DFT results

crystal & space group & system & method & remark & result \\
\hline
the gas-phase ion-pair formation e⁻ + SiMe2(OH)2 → SiMe(OH)2⁺ + CH3⁻ + e⁻ & - & - & r2SCAN-D4//ωB97X-D3(BJ) & not checked against measurements & thermochemical threshold energy at 0 K 10.29 eV \\
non-crystalline In–Ga–Zn oxide with [In]:[Ga]:[Zn] = 1:3:6 & - & O atom (bonded to 1 Ga and 3 Zn; 3.05 Å from the defect) at interstitial H (charge -1; as H on metal; nearest metals Ga at 1.6 Å, Zn at 2.0 Å, Zn at 2.1 Å, Zn at 3.2 Å and Zn at 3.3 Å) & r2SCAN & not checked against measurements; a learned potential made the glass; usually not the lowest form at this charge; without the cell's charged background, about 0.2 eV higher per unit of positive charge; with the core hole its sign may differ & initial-state O 1s binding-energy shift (relative to its element's mean in the defect-free film) -0.39 eV; initial-state O 1s binding-energy shift (relative to the same atom without the defect) 0.09 eV \\
Zn2Sc & P63/mmc, no. 194 & crystal structure from r2SCAN & r2SCAN + Boltzmann transport with a constant mean free path & not checked against measurements & transverse orbital magnetoresistance Δρ/ρ (averaged over three axes, with field times mean free path at 100 T nm) 4.5 %; transverse orbital magnetoresistance Δρ/ρ (averaged over three axes, with field times mean free path at 1000 T nm) 75 %; longitudinal orbital magnetoresistance Δρ/ρ (averaged over three axes, with field times mean free path at 100 T nm) 2.4 %; longitudinal orbital magnetoresistance Δρ/ρ (averaged over three axes, with field times mean free path at 1000 T nm) 32 % \\
gas-phase reaction Ta(iPr)F4 → TaHF4 + propene & - & - & r2SCAN-D4//PBE0-D3(BJ) & not checked against measurements; the saddle lies below the separated products & activation enthalpy at 298 K (one step) 132.6 kJ/mol \\
Ru(0001) surface with a monolayer of hydrogen adsorbed at fcc hollow sites & - & surface Ru atom (bonded to 3 H and 9 Ru, and to C of the adsorbate; 0.5 Å above the adsorbate-free surface's top heavy atom) beside intact adsorbed CO, areal coverage of 0.99 per square nanometer & r2SCAN ΔSCF on r2SCAN+rVV10 geometries & - & core-level Ru 3d5/2 binding energy (from the Fermi level, calibrated to one measured line) 280.31 eV; core-level Ru 3d5/2 binding-energy shift (relative to the substrate's own line) 0.32 eV; initial-state part of the Ru 3d5/2 shift (relative to the substrate's own line) 0.05 eV; final-state (screening) part of the Ru 3d5/2 shift (relative to the substrate's own line) 0.27 eV \\
clean (110) surface of tungsten & - & O atom (in CO; bonded to C, and to W of the surface) of reacted CO2 (split into CO (on W) and O (on W)), areal coverage of 0.88 per square nanometer & r2SCAN ΔSCF on r2SCAN+rVV10 geometries & its lab check passed, but had no case like this; other products may be lower & core-level O 1s binding energy (from the Fermi level, calibrated to one measured line) 531.04 eV \\
clean Si(100)-p(2×2) with buckled dimers & - & surface Si atom (bonded to 3 Si, and to F of the adsorbate; 0.3 Å below the adsorbate-free surface's top heavy atom; one of 3 alike) beside reacted SF4 (split into FS (on Si) and 3 × F (on Si)), areal coverage of 0.85 per square nanometer & r2SCAN ΔSCF on r2SCAN+rVV10 geometries & its lab check passed, but had no case like this; other products may be lower & core-level Si 2p3/2 binding energy (from the vacuum level of the adsorbate-free surface, calibrated to one measured line) 105.26 eV; core-level Si 2p3/2 binding-energy shift (relative to the substrate's own line) 1.01 eV; initial-state part of the Si 2p3/2 shift (relative to the substrate's own line) 0.64 eV; final-state (screening) part of the Si 2p3/2 shift (relative to the substrate's own line) 0.37 eV \\
single Al vacancy on Al2Sc(100) (C15 phase, Sc termination) & - & lowest-energy termination, no surface reconstruction & PBEsol & not checked against measurements; its lowest form is Sc vacancy plus Sc on Al's site; this ideal face wouldn't be stable in equilibrium & effective formation energy (against the bulk, stoichiometric crystal at 300 °C) 0.53 eV \\
low quartz (SiO2) & - & interstitial Zn (Zn_i), in the lowest-energy configuration along its migration path & HSE06 & a rival form or path lies close; not checked against measurements & lowest principal value of the elastic dipole (positive if it expands the crystal) (charge 0) 0.6 eV; middle principal value of the elastic dipole (positive if it expands the crystal) (charge 0) 3.9 eV; highest principal value of the elastic dipole (positive if it expands the crystal) (charge 0) 11.3 eV \\
Ca/Zr co-doped zinc-blende GaN (4.17% Ca and 4.17% Zr, as fractions of cation sites) & - & fully relaxed, single Ga44Ca2Zr2N48 SQS & r2SCAN+rVV10 & - & mean Bader charge of Ga 1.64 e; mean Bader charge of Zr 2.29 e; mean Bader charge of Ca 1.43 e; mean Bader charge of N -1.66 e \\
breaking of the Si-N bond by F⁻(aq) in silicon nitride modeled as the cluster Si(NH2)(OH)2-NH2 & - & 3 additional explicit water molecules, 1 M etchant, associative mechanism & ωB97M-V/C-PCM//B3LYP-D4 & this method missed its lab check & Gibbs energy of the fourth transition state relative to the separated reactants (Si-N breaks, 25 °C) 31.6 kJ/mol; Gibbs energy of the product complex relative to the separated reactants (25 °C) -11.8 kJ/mol \\
Se-adatom defect on free-standing monolayer SnSe in the puckered phase & - & - & r2SCAN+rVV10 & not checked against measurements & formation energy when neutral (from solid Se) 0.39 eV; formation energy when neutral (Sn-rich) 1.04 eV; formation energy when neutral (Se-rich) 0.39 eV \\